Calculated properties

- α-cristobalite SiO2(101) surface with 4.9 single silanol groups per nm², surface O atom (bonded to Si, and to Mo of the adsorbate; 0.3 Å below the adsorbate-free surface's top heavy atom) beside the adsorbed product of the step O-MoCl4* + MeOH → O-MoCl3(OMe)* + HCl (earlier: MoCl5 binds at O-H and loses Cl as HCl), areal coverage of 0.61 per square nanometer: r2SCAN on r2SCAN+rVV10 geometries (remark: the product may have lower forms) Bader charge of O (ground state) -1.30 e, Bader charge of O (with the core hole, counting its charge) -0.81 e
- bare monoclinic HfO2(001), surface O atom (bonded to 2 Hf, and to Si of the adsorbate; 0.1 Å above the adsorbate-free surface's top heavy atom) beside reacted SiH4 (split into SiH3 (on Hf and O) and H (on Hf)), coverage 0.95 per nm²: r2SCAN on r2SCAN+rVV10 geometries (remark: the surface is metastable, as it has a lower form; other products may be lower) Bader charge of O (ground state) -1.51 e, Bader charge of O (with the core hole, counting its charge) -0.88 e
- alpha-Al2O3 (R-3c), N on O's site next to a vacancy of O, charge +3, atom: O with 1 N at 1.56 Å and 2 Al at 1.88 Å, 1.6 Å from the defect: r²SCAN Bader charge of O (ground state) -1.13 e, change in the Bader charge of O (from the perfect crystal) 0.54 e